Computed values

Within PBE0-D3(BJ)/SMD//B3LYP-D4, hydrolytic Si–N scission mediated by aqueous NH3 in a Si(NHSiH3)2(NH2)-NHSiH3 cluster representing silicon nitride (3 extra explicit H2O, [etchant] = 1 M, associative pathway) (remark: this method missed its lab check; in ωB97M-V/SMD it lies below a neighboring minimum, so is no barrier from that side) is found to have a Gibbs free energy of the fourth transition state (H transfer) relative to the separated reactants at 25 °C of 52.4 kJ mol⁻¹.
Within ωB97M-V/C-PCM//B3LYP-D4, the aqueous cleavage of the Si-N bond of Si(NH2)F2-NHSiH3 (a cluster model of silicon nitride) by HF with H3PO4 (3 further explicit waters, etchant at 1 mol/L, its parts already together, associative path) (remark: this method missed its lab check; no saddle was found, so a constrained structure stands in for it; in ωB97M-V/SMD it lies below a neighboring minimum, so is no barrier from that side) is found to have a ΔG(isolated reactants → Si–O cleavage TS4) at 25 °C of -13.8 kJ mol⁻¹.
Within ωB97M-V/C-PCM//B3LYP-D4, the breaking of the Si-N bond in a cluster model of SiCN, SiF3-N(CH3)2, on reaction with OH⁻ in the aqueous phase (3 extra explicit H2O, [etchant] = 1 M, associative pathway) (remark: this method missed its lab check; no saddle was found, so a constrained structure stands in for it) is found to have a ΔG(isolated reactants → Si–N cleavage TS4) at 25 °C of -68.2 kJ mol⁻¹.
aqueous Si-N scission with HF as the etching species (SiF3-N(CH3)2 cluster for SiCN) (3 extra explicit H2O, [etchant] = 1 M, associative pathway) was studied in ωB97M-V/C-PCM//B3LYP-D4 (remark: this method missed its lab check; no saddle was found, so a constrained structure stands in for it), where its ΔG(isolated reactants → Si–N cleavage TS4) at 25 °C equals -19.8 kJ mol⁻¹.
Within DLPNO-CCSD(T)/CBS//B3LYP-D4 plus ωB97M-V/SMD solvation, F⁻-mediated splitting of Si(OH)F2-OSiH3 (SiO2 model cluster) at its Si–O bond under aqueous conditions (4 extra explicit H2O, [etchant] = 1 M, associative pathway) (remark: this method missed its lab check; in ωB97M-V/SMD it lies below a neighboring minimum, so is no barrier from that side) is found to have a Gibbs free energy of the fourth transition state (H transfer) relative to the separated reactants at 25 °C of 55.5 kJ mol⁻¹.
Within LC-ωPBE-D3(BJ)/SMD//B3LYP-D4, the breaking of the Si-N bond in a cluster model of SiCN, SiF3-NHCH3, on reaction with OH⁻ in the aqueous phase (3 extra explicit H2O, [etchant] = 1 M, associative pathway) (remark: this method missed its lab check) is found to have a ΔG(isolated reactants → Si–N cleavage TS4) at 25 °C of -48.3 kJ mol⁻¹ and a Gibbs free energy change from the separated reactants to the product complex at 25 °C of -104.8 kJ mol⁻¹.
the rupture of the Si–N bond of Si(OSiH3)2(NH2)-NHSiH3 (a model cluster for silicon oxynitride) by a water molecule with the aid of NH3 in aqueous solution (3 extra explicit H2O, [etchant] = 1 M, associative pathway) was studied in r2SCAN-D4/SMD//B3LYP-D4 (remark: this method missed its lab check), where its Gibbs free energy of the fourth transition state (H transfer) relative to the separated reactants at 25 °C equals 26.6 kJ mol⁻¹, its ΔG(INT4) vs. separated reactants (adduct, 25 °C) equals 17.2 kJ mol⁻¹, its free energy of TS5 (Si-N bond breaking) at 25 °C with respect to the separated reactants equals 21.9 kJ mol⁻¹ and its Gibbs free energy change from the separated reactants to the product complex at 25 °C equals -24.6 kJ mol⁻¹.
the attack of NH2OH through O that cleaves the Si-N bond of Si(NH2)2(OH)-NHSiH3 (cluster model of Si3N4) in water (3 extra explicit H2O, [etchant] = 1 M, associative pathway) was studied in LC-ωPBE-D3(BJ)/SMD//B3LYP-D4 (remark: this method missed its lab check; no saddle was found, so a constrained structure stands in for it), where its free-energy change at 25 °C on going from the separated reactants to the fourth transition state (in which Si–N breaks and H is transferred) equals 49.8 kJ mol⁻¹.
Within r2SCAN-D4/SMD//B3LYP-D4, the aqueous cleavage of the Si-O bond of Si(OSi(OH)3)F2-OSi(OH)3 (a cluster model of SiO2) by HF2⁻ (3 further explicit waters, etchant at 1 mol/L, associative path) (remark: this method missed its lab check) is found to have a ΔG(isolated reactants → Si–O cleavage TS4) at 25 °C of -9.9 kJ mol⁻¹ and a Gibbs free energy change from the separated reactants to the product complex at 25 °C of -33.4 kJ mol⁻¹.